{"compound": "HfO2", "space_group": "Pca21", "system": "La on Hf's site next to a vacancy of O, charge 0, spin 1/2, on the O site with 3 Hf at a mean 2.10 Å, about C1 symmetry, nucleus: Hf with 6 O at 2.03 to 2.21 Å, 3.57 Å from the atom with the most spin", "method": "PBEsol on HSE06 geometries", "remark": "hardly checked against measurements for such a metal; the electron may be partly the host's own; the orbital term is left out, and may be large; the isotropic part lacks core polarization", "Hf-177 isotropic HFCC [MHz]": 76.5, "¹⁷⁷Hf anisotropic hyperfine parameter b (A∥ = a + 2b) [MHz]": 9.76}
{"compound": "ordered Hf₀.₅Zr₀.₅O₂", "space_group": "Pc", "system": "Al–Al defect pair (Al_Zr–Al_Hf), polar orthorhombic phase, Hf and Zr in alternate (001) planes, charge -1, spin 1/2, about C1 symmetry, nucleus: Hf with 7 O at 2.00 to 2.42 Å, 2.42 Å from the atom with the most spin", "method": "HSE06 hybrid DFT", "remark": "this charge is never the stable one; the isotropic part lacks core polarization", "Hf-177 isotropic HFCC [MHz]": -10.9, "¹⁷⁷Hf anisotropic hyperfine parameter b (A∥ = a + 2b) [MHz]": -0.39}
{"compound": "HfSiO₄", "space_group": "I4₁/amd", "system": "vacancy–Ti defect pair (Va_Si–Ti_Hf), charge -1, spin 1/2, about C2v symmetry, nucleus: Hf with 8 O at 2.12 to 2.18 Å, 2.14 Å from the atom with the most spin", "method": "HSE06 hybrid DFT", "remark": "the isotropic part lacks core polarization", "Hf-177 isotropic HFCC [MHz]": -9.13, "¹⁷⁷Hf anisotropic hyperfine parameter b (A∥ = a + 2b) [MHz]": 0.41}
{"compound": "wurtzite AlN", "space_group": "P6₃mc", "system": "Zn–Hf defect pair (Zn_Al–Hf_Al), charge +1, spin 1/2, about Cs symmetry, nucleus: Hf with 5 N at 2.02 to 2.94 Å, part of the defect, 4.98 Å from the atom with the most spin", "method": "PBEsol on HSE06 geometries", "remark": "the isotropic part lacks core polarization", "Hf-177 isotropic HFCC [MHz]": 10.7, "¹⁷⁷Hf anisotropic hyperfine parameter b (A∥ = a + 2b) [MHz]": 0.97}
{"compound": "alpha-quartz SiO₂", "space_group": "P3₂21", "system": "Na–Hf defect pair (Naᵢ–Hf_Si), charge 0, spin 1/2, about C1 symmetry, nucleus: Hf with 4 O at 1.95 to 2.03 Å, part of the defect and with the most spin", "method": "PBEsol on HSE06 geometries", "remark": "hardly checked against measurements for such a metal; this charge is never the stable one; the orbital term is left out, and may be large; the isotropic part lacks core polarization", "Hf-177 isotropic HFCC [MHz]": 635, "¹⁷⁷Hf anisotropic hyperfine parameter b (A∥ = a + 2b) [MHz]": 5.11}